Task: estimate the r2SCAN+rVV10 result for In4Sb3P (space group Pmm2).
Answer: formation enthalpy -0.2 eV atom⁻¹